Computed values

MgZn₅S₂Se₂Te₂ [C2, no. 5] by DFT (PBEsol) -> harmonic average of the effective mass of holes over crystal directions 0.270 m₀, Hill-averaged shear modulus G_H 25.28 GPa, E_Hill 66.44 GPa, frequency of the highest optical mode at Γ in the computed cell 327.7 cm^-1, ΔH_mix relative to Mg₃SSeTe (Imm2) and Zn₃SSeTe (Imm2) -7.573 meV/atom, isotropic Poisson ratio (VRH) 0.314
CsNa2BiBr6 [R3] by r2SCAN meta-GGA -> harmonic average of the effective mass of holes over crystal directions 2.828 m₀
PbHfSe₃ [P1̄, no. 2] by r2SCAN meta-GGA -> harmonic average of the effective mass of holes over crystal directions 0.589 m₀
SrLuAgSe3 [Cmcm] by BEEF-vdW -> harmonic average of the effective mass of holes over crystal directions 0.428 m₀